First-principles data

formula; case; theory; remark; absolute height of the 1st of 2 peaks in the oxygen K-edge absorption spectrum [Mb]; maximum cross-section σ_max of O K-edge absorption peak 2 of 2 [Mb]
amorphous InGaZnO4 of low density (4.75 g/cm³); "O atom (of a hydroxyl; neighbours In at 2.24 Å (which has 6 O), In at 2.25 Å (6 O), In at 2.25 Å (5 O); H at 0.977 Å; 0.98 Å from the defect) at interstitial H (charge +1; as a hydroxyl; nearest metals In at 2.8 Å, In at 2.8 Å, Ga at 2.8 Å, In at 2.9 Å and Ga at 2.9 Å), 1 eV broadening, energy scale calibrated to ZnO's measured peak"; r2SCAN with a full core hole; "not checked against measurements; a learned potential made the glass"; 0.98; 1.36